We ran PBEsol+SOC on CaMgGe (P63mc) and found that its computed band gap is 0.00 eV.
When orthorhombic Y4GaAs5 (yttrium gallium arsenide) (Imm2) is calculated with OFR2, the mean electron mass is 0.63 electron masses.
When orthorhombic Ga2AlB2N5 (Imm2) (under an applied pressure of 4 GPa) is calculated with SCAN, the computed smallest direct gap is 3.420 eV.
We ran DFT (r2SCAN) on BaCaNi2Ru2Ge4 (C222) and found that its lattice constant a is 5.762 Å, its lattice constant b is 11.32 Å, its lattice constant c is 5.779 Å, its density is 6.938 g/cm³ and its mean distance to the nearest neighbour is 2.568 Å.
We ran PET-OMat-S (machine-learned potential) on trigonal GaAl5N3As3 (P3m1) and found that its bulk modulus is 92 GPa.
We ran hybrid DFT (HSE06) on FeB-type TiSi (Pnma) (remark: doubtful: it includes the strain energy of another functional's geometry) and found that its energy of formation is -0.83 eV per atom. Experiment gives it a formation enthalpy of -39.2 kcal/mol, or -0.85 eV/atom (298 K).
We ran DFT (LDA) on trigonal Al2Tl2SSe3 (P3m1) and found that its computed band gap is 0.00 eV.
We ran rev-vdW-DF2 on BiTeCl (P63mc) (remark: without LO-TO splitting) and found that its top optical phonon is 190 cm⁻¹.
When Na2LiIrBr6 (P-3m1) is calculated with rev-vdW-DF2, the energy of formation is -1.18 eV per atom.
We ran hybrid DFT (HSE06) on cubic intermetallic TaNbW2 (Fm-3m) and found that its bulk modulus is 259 GPa.
When tetragonal intermetallic Ti2Ru3Ga (P4/mmm) is calculated with hybrid DFT (HSE06), the bulk modulus is 240 GPa.
We ran DFT-PBEsol on rhombohedral LaPdAs2 (lanthanum palladium arsenide) (R-3m) and found that its lowest optical phonon at the zone centre (negative if imaginary) is 110.8 cm⁻¹.